Computed values

formula; case; theory; remark; reactive adsorption energy (against half a free Cl2 molecule) [eV]
atomic Cl adsorbed on 4H-SiC(0001), with one H on each top Si atom; coverage 1.02 per nm², reacted: HCl (with H from the surface, unbound); RPBE-D3//r2SCAN+rVV10; not checked against measurements; 0.40